First-principles data

## K2NiF4-type calcium orthosilicate
HSE06 results
calculated direct band gap: 6.94 eV

## potassium gallium aluminum selenide K2GaAlSe4 in I-42m
HSE06 results
calculated direct band gap: 3.56 eV
calculated band gap including spin-orbit coupling: 3.42 eV
ρ: 3.81 g cm⁻³
energy relative to the most stable decomposition products: 37 meV per atom

## ordered In0.25Ga0.75Te in P3
HSE06 results
calculated direct band gap: 1.55 eV

## HfLuSr3O5N in Cc
HSE06 results
calculated direct band gap: 3.96 eV
calculated band gap including spin-orbit coupling: 3.91 eV

## NiAs-type magnesium monosulfide in P6_3/mmc
HSE06 results
calculated direct band gap: 4.65 eV

## La3InS6 in P21212
HSE06 results
calculated direct band gap: 1.83 eV
calculated band gap including spin-orbit coupling: 1.80 eV

## manganese titanium oxide MnTi2O6 in Pnnm
HSE06 results
calculated direct band gap: 2.63 eV

## magnesium cadmium beryllium sulfide MgCd2BeS4 in C222_1
HSE06 results
calculated direct band gap: 3.34 eV
calculated band gap including spin-orbit coupling: 3.33 eV
ρ: 3.58 g cm⁻³
energy relative to the most stable decomposition products: 68 meV per atom

## ZnGe2S2Br2 in Pm
HSE06 results
calculated direct band gap: 1.74 eV
calculated band gap including spin-orbit coupling: 1.59 eV

## layered α-lithium aluminium oxide
r2SCAN results
calculated direct band gap: 7.55 eV

## CaTa2O6 in Pmc21
HSE06 results
calculated direct band gap: 4.56 eV
calculated band gap including spin-orbit coupling: 4.51 eV
experiment: CaTa2O6 (phase not stated): band gap = 4.0 eV

## strontium ruthenium oxide Sr2RuO5 in Pnma
HSE06 results
calculated direct band gap: 1.54 eV

## sodium lithium tin nitride NaLiSn2N2 in Pm
HSE06 results
calculated direct band gap: 2.27 eV

## CoAl3O6 in R-3
HSE06 results
calculated direct band gap: 4.85 eV

## calcium cadmium sulfide Ca3CdS4 in Pm-3m
HSE06 results
calculated direct band gap: 1.48 eV

## barium iridium niobium oxide Ba2IrNbO6 in P6_3/mmc
HSE06 results
calculated direct band gap: 2.64 eV
calculated band gap including spin-orbit coupling: 2.19 eV
ρ: 7.95 g cm⁻³
energy relative to the most stable decomposition products: -3 meV per atom

## RbGeOF in Pna2_1
HSE06 results
calculated direct band gap: 4.20 eV
calculated band gap including spin-orbit coupling: 4.20 eV
ρ: 3.41 g cm⁻³
energy relative to the most stable decomposition products: 66 meV per atom

## CaRaSiO4 in Pnma
HSE06 results
calculated direct band gap: 5.53 eV

## Ca2MnO4 in Pbam
HSE06 results
calculated direct band gap: 3.49 eV
ρ: 4.04 g cm⁻³
energy relative to the most stable decomposition products: 53 meV per atom
experiment: Ca2MnO4 (K2NiF4 type, I4/mmm): density = 4.067 g/cm³ (powder, 298 K, from measured lattice constants, X-ray density)

## Cd2Zn4(NH2)3F9 in Pmn21
HSEsol results
calculated direct band gap: 4.58 eV
calculated band gap including spin-orbit coupling: 4.58 eV
ρ: 4.04 g cm⁻³
energy relative to the most stable decomposition products: 29 meV per atom

## MgCu2SiTeSe3 in Cm
HSE06 results
calculated direct band gap: 1.79 eV
calculated band gap including spin-orbit coupling: 1.70 eV

## Rh2Te2O6(TeO3) in Cc
HSE06 results
calculated direct band gap: 2.45 eV

## Rb2UO2Cl4·2H2O in P-1
HSE06 results
calculated direct band gap: 4.26 eV
calculated band gap including spin-orbit coupling: 3.92 eV

## rubidium zinc selenide Rb2ZnSe2 in Ibam
HSE06 results
calculated direct band gap: 3.19 eV
calculated band gap including spin-orbit coupling: 3.06 eV